First-principles data

Calculations on N2O on clean Ir(111) (molecular adsorption, coverage 0.98 nm⁻²) with r²SCAN+rVV10 (remark: at best metastable, as a reacted form is lower in r2SCAN+rVV10) yield a shortest bond from adsorbate O to surface Ir of 2.04 Å, a shortest bond from adsorbate N to surface Ir of 1.98 Å, a largest change in N-O bond length on adsorption of 0.158 Å and a largest change in N-N bond length on adsorption of 0.070 Å.